First-principles data

Task: estimate the mBJ result for PbCdSSe (space group P3m1) (on the lattice of PbHgSSe).
Answer: calculated lowest direct bandgap 2.219 eV